Calculated properties

We ran DFT (r2SCAN) on the neutral gold vacancy (site 4 of 4) in Au7InO4 (C2/m) (36-atom cell, from the pure elements) and found that its E_form is -0.2 eV. We ran SCAN on the neutral niobium vacancy in Li2NbO6Ta (R3) (40-atom cell, from the pure elements) (remark: doubtful: it includes the strain energy of another functional's geometry) and found that its E_form is 17.7 eV. When the neutral niobium vacancy in a sheet of NbS2 (36-atom cell, S-rich) is calculated with WC (remark: doubtful: it includes the strain energy of another functional's geometry), the E_form is 2.9 eV. When neutral oxygen in an interstitial position in delta3-MoN (32-atom cell, N-rich) is calculated with RPBE (remark: doubtful: it includes the strain energy of another functional's geometry), the E_form is 4.7 eV. When a neutral Ca vacancy in CaGa2P2 (P63/mmc) (30-atom cell, from the pure elements) is calculated with PBE+D3, the E_form is 3.7 eV. When the neutral tellurium vacancy (site 2 of 2) in Ge3STe2 (Cm) (24-atom cell, from the pure elements) is calculated with DFT-PBEsol, the E_form is 2.2 eV. When the neutral tellurium vacancy (site 1 of 3) in Ga8S2Se3Te3 (P3m1) (48-atom cell, from the pure elements) is calculated with PET-OMat-S+D3(BJ) (machine-learned potential), the E_form is 1.4 eV. When a neutral Rb vacancy in cubic perovskite RbMgF3 (Pm-3m) (40-atom cell, from the pure elements) is calculated with PBE+D3(BJ) (remark: doubtful: it includes the strain energy of another functional's geometry), the E_form is 6.8 eV. We ran AM05 on neutral aluminum on the carbon site in AlCTi2 MAX phase (32-atom cell, from the pure elements) (remark: doubtful: it includes the strain energy of another functional's geometry) and found that its E_form is 5.8 eV. When the neutral molybdenum vacancy (site 1 of 2) in β′-MoO3 (P2_1/c) (32-atom cell, Mo-rich) is calculated with AM05 (remark: doubtful: it includes the strain energy of another functional's geometry), the E_form is 10.3 eV. We ran DFT-PBE on a neutral Al interstitial in Pb2AlNbO6 (P4/mmm) (30-atom cell, from the pure elements) and found that its E_form is 2.9 eV. We ran r²SCAN+D3(BJ) on the neutral sulfur vacancy (site 2 of 5) in MoS5TeW2 (Cm) (27-atom cell, from the pure elements) and found that its E_form is 3.3 eV. We ran DFT (LDA) on the neutral vanadium vacancy in MoS2Se2V (P-6m2) (24-atom cell, from the pure elements) (remark: doubtful: it includes the strain energy of another functional's geometry) and found that its E_form is 5.6 eV. When the neutral hydrogen vacancy in HLuS (P4/nmm) (24-atom cell, from the pure elements) is calculated with WC (remark: doubtful: it includes the strain energy of another functional's geometry), the E_form is 1.4 eV. We ran MACE-MPA-0 (machine-learned potential) on neutral antimony on the phosphorus site in In3PSb2 (P3m1) (24-atom cell, from the pure elements) and found that its E_form is 0.0 eV. We ran DFT-PBEsol on the neutral nitrogen vacancy (site 3 of 4) in Al2GaInN4 (Pm) (32-atom cell, from the pure elements) and found that its E_form is 4.0 eV. We ran SevenNet-0+D3(BJ) (machine-learned potential) on the neutral rubidium vacancy (8-fold site) in Hf2O5Rb2 (P4/mmm) (36-atom cell, from the pure elements) and found that its E_form is 4.0 eV. We ran r²SCAN+SOC on a neutral Hf-on-Zr antisite in HfZr2Ti2N5 (C2/m) (30-atom cell, from the pure elements) (remark: doubtful: it includes the strain energy of another functional's geometry) and found that its E_form is 0.0 eV. We ran PBE+rVV10L on neutral copper on the yttrium site in Cu4PtY (F-43m) (24-atom cell, from the pure elements) (remark: doubtful: it includes the strain energy of another functional's geometry) and found that its E_form is 2.1 eV. We ran PET-MAD-S 1.6 (machine-learned potential) on the neutral carbon vacancy (site 1 of 3) in C5Hf4Zr (R-3m) (30-atom cell, from the pure elements) and found that its E_form is 1.2 eV. When a neutral In vacancy (site 3 of 3) in In5AlP6 (P-4m2) (24-atom cell, from the pure elements) is calculated with DFT-PBE, the E_form is 4.2 eV. When a neutral Se-on-Te antisite (5-fold site) in Y4SeSTe4 (Imm2) (30-atom cell, from the pure elements) is calculated with DFT-PBEsol (remark: doubtful: it includes the strain energy of another functional's geometry), the E_form is -0.5 eV. When neutral fluorine in an interstitial position in Se6Sn2Ti (P-3m1) (36-atom cell, from the pure elements) is calculated with PET-MAD-S 1.6+D3(BJ) (machine-learned potential) (remark: doubtful: the cell, or its vacuum, may be too small for this result), the E_form is -1.7 eV. When a neutral N vacancy (site 3 of 8) in Ge3Si3N8 (Pm) (28-atom cell, from the pure elements) is calculated with DFT-PBE (remark: doubtful: it includes the strain energy of another functional's geometry), the E_form is 2.9 eV. We ran DFT-PBEsol on a neutral tungsten interstitial in tetragonal O3W (P4/nmm) (32-atom cell, O-rich) and found that its E_form is 12.6 eV. When the neutral tantalum vacancy in MoN2Ta (P-3m1) (36-atom cell, from the pure elements) is calculated with DFT-PBEsol, the E_form is 1.8 eV. When the neutral zinc vacancy in CdHgSe3Zn (Imm2) (30-atom cell, from the pure elements) is calculated with PET-OMat-S+D3(BJ) (machine-learned potential), the E_form is 2.9 eV. When a neutral As vacancy in Ga3AlP3As (R3m) (32-atom cell, from the pure elements) is calculated with DFT-PBEsol, the E_form is 3.4 eV. When a neutral Ti vacancy (next to 6 N) in Ti3CN2 (P-3m1) (24-atom cell, from the pure elements) is calculated with PET-OMAD-S (machine-learned potential), the E_form is 4.7 eV. We ran DFT-PBEsol on the neutral lithium vacancy in LiS6Ti3 (P-3m1) (40-atom cell, from the pure elements) (remark: doubtful: it includes the strain energy of another functional's geometry) and found that its E_form is 1.8 eV. When the neutral tin vacancy (site 1 of 3) in Ge2N8SiSn3 (Pm) (28-atom cell, from the pure elements) is calculated with PBE+D3(BJ) (remark: doubtful: it includes the strain energy of another functional's geometry), the E_form is 7.9 eV. When neutral indium on the phosphorus site (site 3 of 3) in In6NP5 (P2) (24-atom cell, from the pure elements) is calculated with MACE-MPA-0 (machine-learned potential), the E_form is 1.7 eV.